Simulation summary

WC predicts that Sn substituting for Ge in Ag2GeS3 [Cmc21] (1 in 6) (remark: doubtful: it includes the strain energy of another functional's geometry) has a substitution energy of -0.03 eV.
HSE06 predicts that Ti substituting for Sn in Ag2ZnSnS4 [I-42m] (1 in 4) has a substitution energy of -2.49 eV.
r2SCAN gives a tungsten substitutional on nickel in β-nickel monoaluminide (1/16 substitution) a substitution energy of 2.60 eV.
PBEsol gives a boron substitutional on nitrogen (5-fold site) in tetragonal Ta4N5 [I4/m, No. 87] (1/20 substitution) a substitution energy of 2.40 eV.